First-principles data

Calculations on tricarbonyl(1,3-cyclohexadiene)ruthenium adsorbed on a full inhibitor layer of trimethoxy(propyl)silane (bound by Si(nPr)(OMe)3 → SiC5H13O2* + CH3O*; 1.7 per nm²), less one molecule per cell, on clean TiN(100) (1.78 nm² surface unit cell) with r2SCAN+rVV10 yield a shortest distance from the molecule's O to the surface's Ti of 2.16 Å, a height of the precursor's Ru above the undisturbed layer's top heavy atom of -0.2 Å and a net Bader charge of the adsorbed molecule of -0.81 e.